First-principles data

HSE gives Sn3SiGe (R3m) (remark: doubtful: it includes the strain energy of another functional's geometry) an excess enthalpy over a mechanical mixture of R3m Sn3Ge2 and R3m Sn3Si2 of 3.818 meV atom⁻¹.
r²SCAN predicts that ordered Sn0.6Si0.3Ge0.1 (R3m) has an excess enthalpy over a mechanical mixture of R3m Sn3Ge2 and R3m Sn3Si2 of 5.750 meV atom⁻¹.